Task: estimate the DFT-r2SCAN result for CsRb2Ga3F12 in R-3m.
Answer: hole effective mass in the ab plane 9.2 m_e and hole effective mass along c 31 m_e

Task: estimate the DFT-r2SCAN result for Sr$_{2}$NiZn$_{3}$ in Pmm2.
Answer: hyperbolic window width 0.00 eV and avg. Im ε$_{inter}$ for λ from 800 to 2500 nm 25